{"formula": "orthorhombic barium lead oxide", "xc": "HSE06", "calculated band-gap energy [eV]": 0.50}